Simulation summary

Within r²SCAN, the (001) facet of tetragonal AuInSe2 (gold indium selenide) (space group I-42m) is found to have an ionization potential (IP) of 6.29 eV.